First-principles data

Crystal & Space group & Theory & Electrical resistivity at 300 K [μΩ·cm] & lab value \\
\hline
YbHgSn & P63mc & DFT-r2SCAN & 41 & - \\
tetragonal CaAg$_{2}$Si$_{2}$ & I4/mmm, No. 139 & DFT-r2SCAN & 9 & - \\
cubic TaSi & P2$_{1}$3, No. 198 & DFT-PBEsol & 20 & - \\
Sc2MgRu & P4/mmm & DFT-PBEsol & 16 & - \\
orthorhombic CaNiGa$_{2}$ & Cmcm, No. 63 & DFT-r2SCAN & 18 & - \\
hexagonal tantalum diboride & - & DFT-PBEsol & 10 & resistivity = 37 μΩ cm (hexagonal) \\
MgRuAs & P4/nmm & DFT-r2SCAN & 76 & - \\
cubic Y$_{3}$CdO & Pm$\bar{3}$m, No. 221 & DFT-r2SCAN & 26 & - \\
tetragonal SrPd$_{2}$P$_{2}$ & P4/mmm, No. 123 & DFT-PBEsol & 27 & - \\
NiBeAs & F-43m & DFT-r2SCAN & 18 & - \\
trigonal Li$_{3}$IrPd$_{2}$ & P$\bar{3}$m1, No. 164 & DFT-PBEsol & 6 & - \\
orthorhombic Li$_{2}$PtH$_{3}$ & Immm, No. 71 & DFT-r2SCAN & 8 & - \\
tetragonal ThB$_{2}$C$_{2}$ & P4/mbm, No. 127 & DFT-r2SCAN & 19 & - \\
GeAs & I4mm & DFT-PBEsol & 9 & - \\
hexagonal BaPtC$_{3}$ & P6/mmm, No. 191 & DFT-r2SCAN & 7 & - \\
tetragonal magnesium monofluoride (MgF) & P4/nmm, No. 129 & DFT-r2SCAN & 13 & - \\
hexagonal ZrMoP & P$\bar{6}$2m, No. 189 & DFT-r2SCAN & 53 & - \\
tetragonal YCoBN & P4/nmm, No. 129 & DFT-r2SCAN & 17 & - \\
Sr3Al2Si2 & Immm & DFT-r2SCAN & 56 & - \\
tetragonal CeNiAsN & P4/nmm, No. 129 & DFT-r2SCAN & 58 & - \\
tetragonal dihafnium silicide (Hf$_{2}$Si) & I4/mcm, No. 140 & DFT-r2SCAN & 23 & - \\
Nb3BN & Cmcm & DFT-r2SCAN & 31 & - \\
trigonal LiNi$_{2}$Ge$_{2}$ & P$\bar{3}$m1, No. 164 & DFT-r2SCAN & 10 & - \\
hexagonal NaSr$_{4}$ & P6$_{3}$/mmc, No. 194 & DFT-r2SCAN & 19 & - \\